Calculated properties

Task: estimate the r2SCAN result for RbB₄CN₃ [C2/c, No. 15].
Answer: density ρ 2.36 g/cm^3, energy above the lowest-energy combination of other phases 0 meV per atom and cohesive energy 6.27 eV per atom

Q: What does r2SCAN give for BaHf12Se8 [P4/mmm]?
A: The density ρ is 9.21 g/cm^3, the energy above the lowest-energy combination of other phases is 63 meV per atom, the cohesive energy is 5.78 eV per atom and the density of states at the Fermi level is 0.38 per eV per atom.

Q: What does r²SCAN+rVV10 give for V2Mo2O11 [P1]?
A: The density ρ is 4.08 g/cm^3, the energy above the lowest-energy combination of other phases is 22 meV per atom and the cohesive energy is 5.81 eV per atom.

Task: estimate the r2SCAN result for Al₃Co₂Fe₃ [R3m, No. 160].
Answer: density ρ 6.58 g/cm^3, energy above the lowest-energy combination of other phases 112 meV per atom, cohesive energy 4.53 eV per atom and density of states at the Fermi level 0.31 per eV per atom

Q: What does r2SCAN give for Re₄C₂N [P6₃/mmc, No. 194]?
A: The density ρ is 17.44 g/cm^3, the energy above the lowest-energy combination of other phases is 247 meV per atom, the cohesive energy is 7.00 eV per atom and the density of states at the Fermi level is 0.35 per eV per atom.

Q: What does r2SCAN give for MnAu6Al2 [C2/m]?
A: The density ρ is 14.37 g/cm^3, the energy above the lowest-energy combination of other phases is 5 meV per atom, the cohesive energy is 3.75 eV per atom and the density of states at the Fermi level is 0.27 per eV per atom.

Q: What does vdW-DF-cx give for TaSeO₃F₃ [R3̄, No. 148]?
A: The density ρ is 4.86 g/cm^3 and the energy above the lowest-energy combination of other phases is 51 meV per atom.

Task: estimate the r2SCAN result for Ni₁₃Co₁₆ [I4̄3m, No. 217].
Answer: density ρ 9.02 g/cm^3, energy above the lowest-energy combination of other phases 98 meV per atom, cohesive energy 4.62 eV per atom and density of states at the Fermi level 0.79 per eV per atom

Task: estimate the r2SCAN result for Pt₃Ir₅Mo [R3̄m, No. 166].
Answer: density ρ 20.67 g/cm^3, energy above the lowest-energy combination of other phases 30 meV per atom, cohesive energy 6.62 eV per atom and density of states at the Fermi level 0.98 per eV per atom

Task: estimate the r2SCAN result for ordered BTe₀.₅Se₀.₅ [R3m, No. 160].
Answer: density ρ 4.88 g/cm^3, energy above the lowest-energy combination of other phases 173 meV per atom and cohesive energy 4.28 eV per atom

Task: estimate the r2SCAN result for Ta₇RhGd₈O₃₂ [P1, No. 1].
Answer: density ρ 8.50 g/cm^3, energy above the lowest-energy combination of other phases 74 meV per atom and cohesive energy 7.10 eV per atom

Q: What does r²SCAN+rVV10 give for CaBa₄TeO₈ [Cmmm, No. 65]?
A: The density ρ is 5.98 g/cm^3, the energy above the lowest-energy combination of other phases is 19 meV per atom and the cohesive energy is 5.33 eV per atom.

Task: estimate the r2SCAN result for Hf2TaGaC2 [P-3m1].
Answer: density ρ 12.21 g/cm^3, energy above the lowest-energy combination of other phases 40 meV per atom, cohesive energy 7.28 eV per atom and density of states at the Fermi level 0.23 per eV per atom

Task: estimate the r2SCAN result for BiLuO₂ [R3̄m, No. 166].
Answer: density ρ 9.86 g/cm^3, energy above the lowest-energy combination of other phases 114 meV per atom, cohesive energy 5.64 eV per atom and density of states at the Fermi level 0.11 per eV per atom

Q: What does r²SCAN+rVV10 give for GaNaSe₂ [I4̄m2, No. 119]?
A: The density ρ is 4.45 g/cm^3 and the cohesive energy is 3.33 eV per atom.

Q: What does rev-vdW-DF2 give for ZnLi₂Cs₃PSeS [Pmn2₁, No. 31] (without spin polarization)?
A: The density ρ is 3.88 g/cm^3.

In experiments on GdTlSe2 (monoclinic), the density is 7.13 g/cm³ (X-ray).
Q: What does r2SCAN give for GdTlSe₂ [R3̄m, No. 166]?
A: The density ρ is 7.26 g/cm^3, the energy above the lowest-energy combination of other phases is -49 meV per atom and the cohesive energy is 4.37 eV per atom.

Task: estimate the r²SCAN+rVV10 result for PtK₂Te₂ [Immm, No. 71].
Answer: density ρ 5.53 g/cm^3, energy above the lowest-energy combination of other phases -48 meV per atom and cohesive energy 3.53 eV per atom

Measurements on Sm2S3 (Pnma) find a density of 5.87 g/cm³ (type A).
Task: estimate the r2SCAN result for alpha-Sm₂S₃.
Answer: density ρ 5.75 g/cm^3 and energy above the lowest-energy combination of other phases -45 meV per atom

Q: What does r2SCAN give for IrGe4 [P3121]?
A: The density ρ is 9.11 g/cm^3, the energy above the lowest-energy combination of other phases is 36 meV per atom, the cohesive energy is 4.64 eV per atom and the density of states at the Fermi level is 0.23 per eV per atom.

Task: estimate the r²SCAN+rVV10 result for LiSbO₃ [Pnna, No. 52].
Answer: density ρ 5.47 g/cm^3, energy above the lowest-energy combination of other phases -48 meV per atom and cohesive energy 4.47 eV per atom

Task: estimate the vdW-DF3-opt2 result for Ti₂Al₂Se₄S₃ [P3̄m1, No. 164].
Answer: density ρ 4.10 g/cm^3, energy above the lowest-energy combination of other phases 24 meV per atom and density of states at the Fermi level 0.22 per eV per atom

Q: What does r2SCAN give for Sc5Hf5C2N8 [Cmmm]?
A: The density ρ is 8.94 g/cm^3, the energy above the lowest-energy combination of other phases is 36 meV per atom, the cohesive energy is 7.19 eV per atom and the density of states at the Fermi level is 0.15 per eV per atom.

Q: What does r2SCAN give for CuPt₂Si₂ [P3̄m1, No. 164]?
A: The density ρ is 11.31 g/cm^3, the energy above the lowest-energy combination of other phases is 58 meV per atom, the cohesive energy is 5.41 eV per atom and the density of states at the Fermi level is 0.23 per eV per atom.

Q: What does r2SCAN give for Ta₂AgO₆ [Pbcn, No. 60]?
A: The density ρ is 8.44 g/cm^3, the energy above the lowest-energy combination of other phases is 59 meV per atom and the cohesive energy is 6.38 eV per atom.

Q: What does r2SCAN give for Ti₅Ge₂Ta₂N₁₀ [P3̄m1, No. 164]?
A: The density ρ is 7.43 g/cm^3, the energy above the lowest-energy combination of other phases is 65 meV per atom, the cohesive energy is 6.35 eV per atom and the density of states at the Fermi level is 0.23 per eV per atom.

Task: estimate the r²SCAN+U result for CoAsO4 [P3121].
Answer: density ρ 3.81 g/cm^3 and energy above the lowest-energy combination of other phases 102 meV per atom

Task: estimate the r2SCAN result for Ti2Ta3W2N8 [P-6m2].
Answer: density ρ 12.23 g/cm^3, cohesive energy 6.93 eV per atom and density of states at the Fermi level 0.167 per eV per atom

When BiAsO4 (phase not stated) is measured, the density is 7.14 g/cm³.
Task: estimate the r²SCAN+D4 result for BiAsO₄ [P2₁/m, No. 11].
Answer: density ρ 6.61 g/cm^3

Q: What does r²SCAN+rVV10 give for Y₆LiCs₅Se₁₂ [P321, No. 150]?
A: The density ρ is 4.72 g/cm^3, the energy above the lowest-energy combination of other phases is 19 meV per atom and the cohesive energy is 4.68 eV per atom.

Q: What does r2SCAN give for Ni₂Co₂Fe [P4̄m2, No. 115]?
A: The density ρ is 8.89 g/cm^3, the energy above the lowest-energy combination of other phases is 27 meV per atom, the cohesive energy is 4.76 eV per atom and the density of states at the Fermi level is 0.50 per eV per atom.

Q: What does r2SCAN give for Hg2Sc6N3S2 [P-3m1]?
A: The density ρ is 6.32 g/cm^3, the energy above the lowest-energy combination of other phases is 43 meV per atom, the cohesive energy is 5.19 eV per atom and the density of states at the Fermi level is 0.43 per eV per atom.